In experiments on GaCuSe2 (I-42d), a = 5.618, c = 11.01 Å (chalcopyrite, 298 K). Within DFT-r2SCAN, chalcopyrite GaCuSe2 is found to have an a of 5.612 Å and a lattice parameter c of 11.09 Å.